Calculated properties

- ZnAu₈Ti₂ (C2/m): DFT (r2SCAN) interband ε2 at 3 eV 19, interband ε2 at 5 eV 7.9
- AgGe₄Te₅ (I4/mmm): r2SCAN+rVV10 mean Bader effective charge QB of Ag 0.20 e, mean Bader effective charge QB of Ge 0.41 e, mean Bader effective charge QB of Te -0.37 e
- Sc₆As₅S (C2/m): DFT (r2SCAN) interband ε2 at 3 eV 11, interband ε2 at 5 eV 8.4
- In₂Sc₅Si₂ (Cmce): DFT (r2SCAN) Sc 3d PDOS per atom integrated over occupied states 1.9, scandium 3d band centre (filled states only, Fermi level at zero) -1.62 eV, In 5s PDOS per atom integrated over occupied states 1.3, indium 5s band centre (filled states only, Fermi level at zero) -5.66 eV, In 5p PDOS per atom integrated over occupied states 2.5, indium 5p band centre (filled states only, Fermi level at zero) -1.90 eV
- CuRhScY (F4̄3m): DFT (r2SCAN) V/N 19 Å3/atom
- Y₈NSe₃S₄ (R3̄m): DFT (r2SCAN) reflectance dip wavelength 400 nm, minimum reflectance of the dip 10 %
- Ag₃Ca₂AsO₆ (C2/m): hybrid DFT (HSE06) theoretical minimum vertical gap between the valence and conduction bands 2.40 eV, theoretical band gap including spin-orbit coupling 2.28 eV
- TlHCO₂ (thallous formate) (Pnna): DFT (r2SCAN) distance to the convex hull 106 meV/atom, atomisation energy per atom 4.49 eV atom⁻¹, density 5.32 g/cm^3, formation energy per atom including spin-orbit coupling -0.909 eV atom⁻¹
- RuFr₃H₇ (Fmm2), 99Ru nuclear gamma resonance (NGR) spectrum: DFT (r2SCAN) ruthenium isomer shift referenced to metallic ruthenium -0.12 mm/s, quadrupolar coupling constant at the Ru nucleus -0.73 mm/s, electric field gradient (EFG) Vzz at ruthenium nuclei -9.47 ×10²¹ V/m², electric field gradient asymmetry η at the ruthenium nucleus 0.05
- BiNiAtO6 (P-31c): r2SCAN+U dNN(At–O) 2.01 Å, dNN(Ni–O) 2.05 Å, dNN(Bi–O) 2.36 Å
- AlNi₃Ca₂Si₄ (P4̄m2): DFT (r2SCAN) spectral extent of optical hyperbolicity 0.00 eV, avg. Im ε_inter for λ from 800 to 2500 nm 29
- NaBaLaBr6 (P-31c): r2SCAN+rVV10 shifted to the HSE06 gap ordinary refractive index at 589 nm 1.77, refractive index along the c axis at 589 nm 1.76
- PuBa₂RbO₆ (P2₁/c): r2SCAN+U distance to the convex hull 0.0 meV/atom, density 6.27 g/cm^3
- C₁₄H₁₂Br₂HgN₂O₄ (C2/c): r2SCAN+rVV10 ΔEf -0.3 eV atom⁻¹
- PdTeSe₃ (P1̄): r2SCAN+rVV10 n-type DOS effective mass 0.34 m_0, CB effective density of states at 300 K 4.9e+18 cm^-3, energy separation to the next conduction band 0.76 eV, effective mass of holes 0.54 m_0, mh* (DOS) 1.2 m_0, valence band effective density of states Nv at 300 K 3.3e+19 cm^-3
- Cu₉SrSi₄ (I4/mcm): DFT (r2SCAN) (remark: metallic, and in good metals electrons carry most of the heat) ratio of bulk modulus to shear modulus 1.75, longitudinal sound velocity 5.93 km s⁻¹, vt 3.38 km s⁻¹, average sound velocity 3.75 km s⁻¹, characteristic Debye temperature Θ 470 K, minimum lattice thermal conductivity 1.2 W/(m·K)
- AlPt₂MgCa (I4̄m2): DFT (r2SCAN) dNN(Mg–Pt) 2.58 Å, dNN(Pt–Al) 2.58 Å, dNN(Ca–Pt) 3.19 Å
- InZn₈Ni₄ (I4/mmm): DFT (r2SCAN) DOS(EF) 0.42 per eV per atom
- CdNiF4 (Cmmm): r2SCAN+U shifted to the HSE06 gap refractive index for 589 nm light polarised parallel to the a-axis 1.55, refractive index along the b axis at 589 nm 1.54, refractive index along the c axis at 589 nm 1.57
- PtNiCa (Imma): DFT (r2SCAN) interband ε2 at 0.5 eV 57, interband ε2 at 0.75 eV 39, interband ε2 at 1 eV 45, interband ε2 at 1.25 eV 38, interband ε2 at 1.5 eV 21, interband ε2 at 2 eV 16
- CuTiHf (P4/mmm): DFT (r2SCAN) dNN(Ti–Cu) 2.70 Å, dNN(Hf–Cu) 2.82 Å
- AcH3F6 (R3m): r2SCAN shifted to the HSE06 gap threshold energy for direct absorption of 1 per micrometer 9.81 eV, theoretical excess of the optical onset over the energy gap 0.33 eV, threshold energy for direct absorption of 10 per micrometer 10.74 eV, direct-transition absorption coefficient α(589 nm) 0.00 per μm, ideal solar cell efficiency η (thickness L = 0.5 μm, direct absorption) 0.0 %
- MoCr2Pd9 (P4/mmm): DFT (r2SCAN) Mo 4d partial density of states at the Fermi level per eV per Mo atom 1.77, Cr 3d partial density of states at the Fermi level per eV per Cr atom 1.51, Pd 4d partial density of states at the Fermi level per eV per Pd atom 0.66
- V₆CoBa₇O₂₁Cl₄ (Cmcm): r2SCAN+U me*[001] 5.6 m_0